Compound, Symmetry, Case, Theory, Remark, Defect pairing energy (negative when pairing is favourable) [eV]
triclinic Pd3Nb6S16Br2, P1, far pair, PET-OMat-S (machine-learned potential), doubtful: it includes the strain energy of another functional's geometry, -0.098
monoclinic PdPt11Te6, Cm, middle pair, r2SCAN meta-GGA, "doubtful: the cells may differ in a second way, such as a distortion that only some of them made, so their differences needn't come from the stated change", 0.246
orthorhombic Ti2TaNbAl10Hg2, Pmm2, far pair, HSE06 hybrid DFT, doubtful: it includes the strain energy of another functional's geometry, -0.816
Pt16Au2Ag9, Imm2, close pair, PET-OMat-S (machine-learned potential), -, -0.061
monoclinic Ga7SeN8, Cm, middle pair, DFT-LDA, doubtful: it includes the strain energy of another functional's geometry, -1.227
triclinic Pb4Hf2Ti2SeO11, P1, close pair, r2SCAN+rVV10, doubtful: it includes the strain energy of another functional's geometry, -1.346
Ca10PbSb5, C2/m, close pair, PET-OMat-S (machine-learned potential), -, 0.002
tetragonal Rb13Ba2Au5Br10, I4, far pair, PET-OMat-S (machine-learned potential), -, 0.796
monoclinic Ca3Ta3WN7Cl, Cm, middle pair, r2SCAN meta-GGA, "doubtful: the cells may differ in a second way, such as a distortion that only some of them made, so their differences needn't come from the stated change", -3.396
tetragonal Be7FeCu8, I4/mmm, close pair, SOGGA, doubtful, -0.398
triclinic Gd2Nb2PO7, P1, far pair, HISS, doubtful: it includes the strain energy of another functional's geometry, -1.958
triclinic H4Mn2P2SO9, P1, middle pair, r2SCAN meta-GGA, not the ground state; doubtful: it includes the strain energy of another functional's geometry, 0.202
orthorhombic Mg4Pd9AuP4, Cmmm, middle pair, HSEsol, doubtful: it includes the strain energy of another functional's geometry, 0.003
rhombohedral Hf9Se2S16, R3m, far pair, rVV10, -, -0.006
monoclinic FeCo11Ni3Cu3, Cm, close pair, HISS, doubtful: it includes the strain energy of another functional's geometry, -1.291
monoclinic Mg7CuSi4, Pm, far pair, CHGNet 0.3.0 (machine-learned potential), -, -0.070
tetragonal Hf7NbRh2Zn2, I4/mmm, far pair, HISS, doubtful: it includes the strain energy of another functional's geometry, 0.007
rhombohedral LuCd8S9, R3m, far pair, r2SCAN meta-GGA, doubtful, 0.315
K8BC7, C222, close pair, r2SCAN+rVV10, doubtful: it includes the strain energy of another functional's geometry, -0.864
In3Ga21Te10Br2S12, P3, close pair, PET-OMat-S+D3(BJ) (machine-learned potential), -, 0.799
rhombohedral Ag25Ge2, R-3m, far pair, OFR2, doubtful: it includes the strain energy of another functional's geometry, -0.004
orthorhombic Ba7YAu2Ga2, Imma, far pair, HSE06 hybrid DFT, doubtful: it includes the strain energy of another functional's geometry, 0.218
monoclinic Ti4Ag2Al9Fe, Cm, close pair, MACE-MPA-0 (machine-learned potential), -, 0.195
monoclinic Sr6Cd4GeP7, Cm, far pair, HSE06 hybrid DFT, doubtful: it includes the strain energy of another functional's geometry, 0.651
rhombohedral Nb8FeS9, R3m, far pair, PET-OMat-S (machine-learned potential), -, 0.185
tetragonal Zr7TaHg8, I4/mmm, middle pair, r2SCAN+rVV10, doubtful: it includes the strain energy of another functional's geometry, -0.046
Ru8PtRh3, P1, close pair, MACE-MPA-0 (machine-learned potential), -, -0.011
rhombohedral K9Ba9Sb8Te, R3m, far pair, r2SCAN meta-GGA, -, 0.124
trigonal Ga8Al4As2BiSb9, P3m1, middle pair, CAM-B3LYP+SOC, doubtful: it includes the strain energy of another functional's geometry, -0.069
monoclinic Na10Pd5S9O, Cm, close pair, CHGNet 0.3.0 (machine-learned potential), -, -0.052
orthorhombic ScTi7In2C4P2, Aem2, far pair, DFT (PBEsol), "doubtful: the cell, or its vacuum, may be too small for this result", -0.028
triclinic Mo2Al2B7C, P1, middle pair, SG4, doubtful: it includes the strain energy of another functional's geometry, 0.009